r2SCAN+rVV10 gives a surface Ir atom (bonded to 9 Ir, and to O of the adsorbate; 0.1 Å above the adsorbate-free surface's top heavy atom; one of 2 alike) beside the adsorbed product of the step H2O → OH* + H* (H2O dissociates at a bond to H) on clean Ir(111) surface (adsorbate coverage of 0.98 per nm²) (remark: the product may have lower forms) a smallest bond length d(Ir–Ir) of 2.68 Å, a maximum Ir–Ir bond length of 2.78 Å and an Ir–O bond length to the adsorbate of 2.14 Å.